Calculated properties

Q: What does PBEsol+SOC give for VNa₃H₆ (space group R3̄)?
A: The N(E) within ~0.2 eV of E_F is 0.705 states/eV per atom, the maximum local spin moment is 1.740 μB and the largest absolute orbital contribution to an atom's magnetic moment is 0.081 μB.